Simulation summary

Within r²SCAN, Co₃Si [P6₃/mmc, hexagonal] is found to have a net magnetic moment of 0.99 μB/atom.
Within r2SCAN+rVV10, NaSn₂As₂ [R-3m, rhombohedral] is found to have a net magnetic moment of 0.00 μB/atom.